DFT results

formula	space group	case	method	result
hexagonal Hf1 N4 Ti1 Zr2	P-6m2	W(Ti) center, 1/4 substitution	DFT-r2SCAN	lattice constant a 3.109 Å; lattice constant c 10.82 Å; mean distance from the doped site to its 6 nearest neighbours 2.174 Å; change in volume per atom -0.013 %
TiAu2Al	P4/mmm	(110) surface, 6.5 Å film	PBEsol+SOC	work function 4.48 eV